Simulation summary

formula, system, method, remark, result
otherwise hydrogen-terminated Si(110) surface, "band of the antisymmetric stretch of H bonded to two Si (one mode per cell) at the reacting site after the step SiH3* → SiH* + H2(g) (at two bonded surface atoms (Si-SiH3 and Si-H)), supercell cross-section 1.3 nm²", r²SCAN+rVV10, the product may have lower forms, harmonic frequency 1567 cm^-1; ν̃_harm with H replaced by ²H 1108 cm^-1
a-SiO2 surface at a coverage of 4.1 OH/nm², "band of the antisymmetric deformation of CH3 bonded to N (the lower in wavenumber of 2 such; 2 modes per cell) at the reacting site after the step O-H* + O-Hf(NEtMe)3* → (O)2Hf(NEtMe)2* + HNEtMe (earlier: Hf(NEtMe)4 binds at O-H and loses NEtMe as HNEtMe), supercell cross-section 1.5 nm²", GGA-PBEsol, "such values missed their lab check in r2SCAN+rVV10; one small patch, and a learned potential made the glass; the product may have lower forms", intensity-weighted mean harmonic frequency 1388 cm^-1